Crystal & Space group & Method & Hole mass in the lightest direction [mₑ] & Hole mass in the heaviest direction [mₑ] & Holes' distance to the next band at their edge [eV] & Electrons' least distance to the next band, among the states near their edge [eV] & Holes' least distance to the next band, among the states near their edge [eV] & measured \\
\hline
cadmium sulfide (CdS) & P6$_3$/mmc & a calculation of effective masses (r²SCAN on HSE06+D3's structure, without spin-orbit coupling) & 0.25 & 2.04 & 0.00 & 0.21 & 0.00 & CdS (P63mc): hole mass = 0.8 m_e (300 K) \\